First-principles data

At the r²SCAN+rVV10 level, K3NaTl4Br8 (R-3m) shows a Na quadrupolar coupling constant CQ (absolute value) of 0.026 MHz and a Na NQR frequency ν_NQR (highest line) of 0.013 MHz. According to r2SCAN, SrNiRhAs2 (I-4m2) has an As quadrupolar coupling constant CQ (absolute value) of 29.9 MHz and an As NQR frequency ν_NQR (highest line) of 15.0 MHz.